Simulation summary

the gas-phase dissociative electron attachment e⁻ + ZrHCl2 → ZrHCl + Cl⁻ | CCSD(T)//ωB97X-D3(BJ) (remark: not checked against measurements) | thermochemical threshold energy at 0 K: 1.87 eV
a-InGaZnO (In:Ga:Zn = 4:2:3), Zn atom (bonded to 5 O at 1.97 to 2.26 Å), defect-free, quenched sample 4 | LAK on r²SCAN geometries (remark: such values missed their lab check; a learned potential made the glass) | quadrupole coupling C_Q of ⁶⁷Zn: 13.8 MHz
Al3Sc (Pm-3m), Ge on Al's site at the coherent twin boundary on (111), a mirror twin | r²SCAN (VASP) (remark: not checked against measurements; no larger than its uncertainty) | change in the fault energy per 1% of sites (of the Al sites, estimated for a dilute random solution): -0.4 mJ/m²
Y-substituted wurtzite Al$_{0.67}$Sc$_{0.33}$N (2.08% cation-site substitution), stress-free, one quasi-random Al31Sc16YN48 cell | LDA | static permittivity perpendicular to c (at fixed strain): 9.96 | static permittivity along c (at fixed strain): 13.99
bare (10$\bar{1}$0)-oriented AlN substrate, etch step Br2(g) → Br (on 1 Al and 1 N) + Br (on 1 Al) (Br2 breaking its Br-Br bond), 0.93 nm² cell | rev-vdW-DF2//r²SCAN+rVV10 (remark: not checked against measurements; a lower path may exist) | activation barrier (from the adsorbed state): 0.09 eV | transition-state energy (relative to the separated reactants): -1.49 eV | reverse barrier: 1.00 eV
surface reaction Al(C$_2$H$_5$)Cl_ads → Al(C$_2$H$_5$)_ads + Cl_ads on IrAl(110), Al/Ir termination | optB88-vdW//rev-vdW-DF2 (remark: this method puts whole depositions too far uphill) | reaction energy (each species adsorbed separately): 0.21 eV
gas-phase reaction Co(EtCp)2 → Co(EtCp)(CH3) + cyclo[C(CH2)CHCHCHCH] | ωB97M-V//PBE0-D3(BJ) (remark: not checked against measurements; a ground state's spin is unsure) | reaction enthalpy at 298 K: 256.6 kJ/mol
4H-SiC (P6$_3$mc), carbon monovacancy adjacent to carbon-site phosphorus (V$_{C}$–P$_{C}$), 4H polytype, charge 0, spin 1/2, on the hexagonal site of C and the quasi-cubic site of C, about Cs symmetry, nucleus: Si with 4 C at 1.88 to 1.90 Å, 3.11 Å from the atom with the most spin, mean of 2 alike | r²SCAN on HSE06 geometries (remark: this charge is never the stable one) | net spin on the atom (in its Voronoi cell): 0.014 electrons
polar orthorhombic (Pca21) Hf0.5Zr0.5O2 with Ti on 12.5% of the cation sites, stress-free, one quasi-random Hf14Zr14Ti4O64 cell | r²SCAN+rVV10 (remark: not checked against measurements) | mean optical permittivity: 5.14
amorphous HfO$_2$ surface with an OH density of 6.7 nm⁻², H2O adsorbed on a full inhibitor layer of acetic acid (bound by AcOH + OH* → C2H3O2* + H2O; 6.7 per nm²), 1.19 nm² cell | r²SCAN+rVV10 (remark: one patch of a glass that a learned potential made) | shortest distance from the molecule's H to the surface's O: 1.93 Å | net Bader charge of the adsorbed molecule: -0.02 e
CuAu-type In$_{0.5}$Ga$_{0.5}$As, hydrogen in an interstitial position adjacent to an arsenic monovacancy (H$_{i}$–V$_{As}$), In and Ga in alternate (001) planes (the real alloy is mostly random), charge +2 | r2SCAN (remark: such values missed their lab check, which had only other elements; one k-point can split like atoms by about 0.3 eV) | initial-state In 3d binding-energy shift from the perfect crystal (mean over 2 atoms 2.2 Å from the defect's centre): 0.83 eV | initial-state Ga 2p binding-energy shift from the perfect crystal (mean over 2 atoms 3.4 Å from the defect's centre): 0.88 eV | initial-state Ga 2p binding-energy shift from the perfect crystal (one atom 4.6 Å from the defect's centre): 0.25 eV
GaN, boron interstitial migration, path: the lowest for long-range travel within one plane, charge +3 | HSE06 (remark: a rival form or path lies close; not checked against measurements) | lowest principal value of the saddle's elastic dipole less the ground state's orientation average (positive if it expands the crystal): -3.0 eV | middle principal value of the saddle's elastic dipole less the ground state's orientation average (positive if it expands the crystal): -0.6 eV | highest principal value of the saddle's elastic dipole less the ground state's orientation average (positive if it expands the crystal): 7.9 eV
polar orthorhombic (Pca21) HfO$_2$ with Yb on 12.5% of the cation sites and compensating vacancies on 3.12% of the O sites, stress-free, one quasi-random Hf28Yb4O62 cell | LDA (remark: not checked against measurements) | lattice constant a: 5.179 Å | lattice constant b: 5.008 Å | lattice constant c: 5.051 Å
gas-phase reaction Al(CH3O)Cl2 → AlHCl2 + HCHO | ωB97M-V//PBE0-D3(BJ) (remark: this method missed its lab check on main-group barriers; the saddle lies below the separated products) | activation enthalpy at 298 K (one step): 180.5 kJ/mol
gaseous CH3CHCHCCH, 10 Pa in 100 Pa of N2 | unimolecular rate theory on CCSD(T)//PBE0-D3(BJ) (remark: the same calculation in ωB97M-V missed its lab check on main-group rates; faster routes may be missing) | log10 of an upper bound on the total one-step unimolecular decomposition rate in s⁻¹ (100 °C): -32.5 | log10 of an upper bound on the total one-step unimolecular decomposition rate in s⁻¹ (200 °C): -22.1 | log10 of an upper bound on the total one-step unimolecular decomposition rate in s⁻¹ (300 °C): -15.3 | log10 of an upper bound on the total one-step unimolecular decomposition rate in s⁻¹ (400 °C): -10.5 | temperature at which an upper bound on the total one-step unimolecular decomposition rate reaches 0.01 s⁻¹: 700 °C
a-InGaZnO$_4$ (cooling rate 3 K/ps), Ga atom (bonded to 4 O; to 5 O without the defect; 3.81 Å from the defect) at an O vacancy holding one H (charge +1; as H on metal; the missing O was bonded to 2 In and 1 Ga; nearest metals Ga at 1.9 Å, In at 2.0 Å, In at 2.4 Å, Ga at 3.3 Å and Zn at 3.4 Å) | r2SCAN (remark: not checked against measurements; a learned potential made the glass; without the cell's charged background, about 0.2 eV higher per unit of positive charge; with the core hole its sign may differ) | initial-state Ga 1s binding-energy shift (relative to its element's mean in the defect-free film): 0.28 eV | initial-state Ga 1s binding-energy shift (relative to the same atom without the defect): -0.04 eV
amorphous Si3N4 with 4.3 NH2 and 4.3 NH per nm², reaction N-[C4H8O]* + HfCp2Me2 → N-Hf(C5H5)2Me* + [C4H8O]Me* (HfCp2Me2 = bis(cyclopentadienyl)dimethylhafnium) at a full inhibitor layer of butanal (bound by butanal → C4H8O*; 0.9 per nm²), 1.16 nm² cell | ωB97M-V//r²SCAN+rVV10 (remark: not checked against measurements; a structure isn't fully relaxed; from a constrained structure, not a true saddle; its edge-sharing tetrahedra may be unusually reactive; one patch of a glass that a learned potential made; the slab has a lower form) | transition-state energy (relative to the separated reactants): 3.79 eV | activation barrier (from the adsorbed state): 4.80 eV
amorphous In-Ga-Zn oxide (In:Ga:Zn = 3:1:1), Zn atom (bonded to 5 O; 3.69 Å from the defect) at an O vacancy (charge 0; the missing O was bonded to 2 In and 1 Zn; nearest metals In at 1.7 Å, Zn at 1.8 Å, In at 1.9 Å, In at 3.3 Å and Zn at 3.3 Å) | r2SCAN (remark: not checked against measurements; a learned potential made the glass; it may ionize in a larger cell; includes a lasting rearrangement of the glass; with the core hole its sign may differ) | initial-state Zn 1s binding-energy shift (relative to its element's mean in the defect-free film): -0.23 eV | initial-state Zn 1s binding-energy shift (relative to the same atom without the defect): -0.10 eV
amorphous Al2O3 with 7.2 F per nm², etch step *AlF + HF(g) → *AlF-F + H (on 1 O) (HF splitting its H-F bond), at a site with one Al that starts bonded to F at 1.78, O at 1.80, O at 1.88, O at 1.88 and O at 1.88 Å, 1.11 nm² cell | RPBE//r²SCAN+rVV10 (remark: not checked against measurements; one patch of a glass that a learned potential made; one site of one small amorphous model; the surface is metastable, as it has a lower form) | adsorption energy before reaction (negative if bound): -0.62 eV
[CdCl(H$_2$O)$_5$]⁺(aq) = [CdCl(OH)(H$_2$O)$_4$](aq) + H⁺(aq) | ωB97M-V/SMD//B3LYP-D4 with 12 explicit outer waters (remark: this method missed its lab check; the method's mean absolute error on like measurements is 1.6 log units) | pKa at 25 °C: 12.2 | standard Gibbs energy of reaction at 25 °C: 69.4 kJ/mol
N-doped Pca2₁ Hf$_{0.5}$Zr$_{0.5}$O$_2$ with N substituting on 9.38% of the anion sublattice and compensating O vacancies on 4.69% of O sites, stress-free, one quasi-random Hf16Zr16O55N6 cell, single domain, axis 1 the long one and 3 along the polarization as counted from fluorite | r²SCAN+rVV10 (remark: not checked against measurements; a more distorted form of the stress-free polar phase is lower) | piezoelectric constant d33: -1.4 pm/V | piezoelectric constant d31: 0.4 pm/V | piezoelectric constant d32: -1.9 pm/V | piezoelectric constant d15: 0.6 pm/V | piezoelectric constant d24: 8.3 pm/V | piezoelectric constant d33,f of a clamped film (along c): -1.93 pm/V
SiO$_2$/strained-Si$_{0.75}$Ge$_{0.25}$(110) (in-plane lattice constant of Si), Si atom (bonded to 1 O at 1.66 Å and 3 Si at 2.33 to 2.37 Å; 0.7 Å into the Si0.75Ge0.25 from the interface) in a stack | PBEsol ΔSCF on HSE06 geometries (remark: atoms' shifts narrowly missed their lab check; one small model of the interface; the frozen core made Si's shifts 12% too large in test molecules) | core-level Si 2p binding-energy shift (relative to the mean line inside the Si0.75Ge0.25): 0.67 eV | initial-state part of the Si 2p shift (relative to the mean line inside the Si0.75Ge0.25): 0.27 eV | final-state (screening) part of the Si 2p shift (relative to the mean line inside the Si0.75Ge0.25): 0.40 eV
a-In-Zn-O (cation ratio In:Zn = 1:1), O atom (bonded to 2 In and 1 Zn; to 3 In and 1 Zn without the defect; 3.77 Å from the defect) at interstitial H (charge -1; as H on metal; nearest metals Zn at 1.6 Å, Zn at 1.8 Å, In at 2.6 Å, In at 2.8 Å and Zn at 3.2 Å) | HSE06 on r²SCAN geometries (remark: such values missed their lab check; a learned potential made the glass; usually not the lowest form at this charge; includes a lasting rearrangement of the glass) | quadrupole coupling C_Q of ¹⁷O: -3.57 MHz
HfCp(NMe2)3 adsorbed on hydroxylated wurtzite ZnO(10-10), with 3.0 terminal OH, 3.0 bridging OH and 3.0 H2O per nm², coverage 0.75 per nm², intact | rev-vdW-DF2//r²SCAN+rVV10 (remark: not checked against measurements; at best metastable, as a reacted form is lower in r2SCAN+rVV10) | adsorption energy (negative if bound): -0.77 eV
Ru (0001), bare, reaction Hf(NMe2)4 → C8H23HfN4* + H* (by C-H scission; Hf(NMe2)4 = tetrakis(dimethylamido)hafnium) at a full inhibitor layer of chlorotrimethylsilane (bound by SiMe3Cl → SiC3H8Cl* + ½ H2; 1.9 per nm²), 1.57 nm² cell, gas at 10 Pa | transition-state theory on optB88-vdW//r²SCAN+rVV10 (remark: not checked against measurements; an unconfirmed saddle; other bonds change too; the inhibitors move aside, over an unknown barrier; with estimated vibrations) | log10 of the reverse rate constant in s⁻¹ (250 °C): 6.5 | log10 of the reaction probability per collision (250 °C): 0.0
zinc blende AlN with Yb on 8.33% of the cation sites, stress-free, one quasi-random Al44Yb4N48 cell | r²SCAN+rVV10 | volume per cation site: 21.73 Å³
reaction CF$_3$CHFCHF$_2$⁺(g) → CF$_3$CHF(g) + CHF$_2$⁺(g), parent molecule: 1,1,1,2,3,3-hexafluoropropane | ωB97M-V//ωB97X-D3(BJ) (remark: not checked against measurements) | dissociation energy at 0 K: 0.77 eV
cubic Y$_2$O$_3$, interstitial oxygen (O$_{i}$), charge +1, spin 1/2, about C1 symmetry, nucleus: O with 1 O at 1.32 Å and 3 Y at 2.31 to 2.60 Å, 1.32 Å from the atom with the most spin | r²SCAN on HSE06 geometries (remark: in a test radical the isotropic part was over 25% off the all-electron value) | isotropic ¹⁷O hyperfine coupling a: -45.9 MHz | axial ¹⁷O hyperfine coupling b (A∥ = a + 2b): -63.1 MHz
acid dissociation [Fe(C$_6$H$_6$O$_7$)(H$_2$O)$_4$]⁺(aq) ⇌ [Fe(C$_6$H$_5$O$_7$)(H$_2$O)$_3$](aq) + H$_2$O + H⁺(aq), ligand, in any protonation state: citrate | ωB97M-V/SMD//B3LYP-D4 with no outer waters and a literature proton hydration energy (remark: this method missed its lab check; the method's mean absolute error on like measurements is 4.1 log units) | pKa at 25 °C: -3.3 | standard Gibbs energy of reaction at 25 °C: -19.0 kJ/mol
Si2N2O (Cmc21), vacancy of O next to a vacancy of Si, charge 0, spin 1, about C1 symmetry, nucleus: Si with 1 O at 1.63 Å and 3 N at 1.69 to 1.74 Å, 1.69 Å from the atom with the most spin, the lower in isotropic coupling's size of 2 such | PBEsol on HSE06 geometries (remark: the ground state is unsure) | net spin on the atom (in its Voronoi cell): 0.009 electrons
NH$_3$ adsorbed on hydroxylated monoclinic ZrO$_2$($\bar{1}$11) with 4.5 × 10¹⁴ bridging OH per cm², coverage 0.75 per nm², intact | r²SCAN+rVV10 (remark: a bond of the surface opens) | deformation energy of the surface: 0.29 eV | deformation energy of the adsorbate: 0.01 eV | interaction energy of the deformed adsorbate and surface: -1.56 eV | nonlocal dispersion term of the adsorption energy: -0.14 eV | zero-point energy change on adsorption: 0.12 eV | highest harmonic wavenumber of the adsorbate: 3573 cm-1
gaseous AsClBr2, name: dibromochloroarsine | ωB97X-D3(BJ) | harmonic wavenumber (mode 1 of 6 in ascending order): 104 cm-1 | harmonic wavenumber (mode 2 of 6 in ascending order): 130 cm-1 | harmonic wavenumber (mode 3 of 6 in ascending order): 161 cm-1 | harmonic wavenumber (mode 4 of 6 in ascending order): 312 cm-1 | harmonic wavenumber (mode 5 of 6 in ascending order): 315 cm-1 | harmonic wavenumber (mode 6 of 6 in ascending order): 422 cm-1